With LDA, we obtain for Mg₂Sb (Fm3̄m, No. 225) a density of states within about 0.2 eV of the Fermi level of 0.645 states/eV per atom and a mean Fermi velocity of 6.995 10⁵ m/s.
Calculations on A15 Mo3Ga (Pm-3n) (+0.75% uniaxial strain along [001]) with r²SCAN yield a density of 9.797 g/cm³, a mean distance to the nearest neighbour of 2.544 Å, a shortest distance from Mo to its first shell of neighbours of 2.465 Å, a longest distance from Mo to its first shell of neighbours of 3.041 Å and a mean transverse strain of -0.175 %.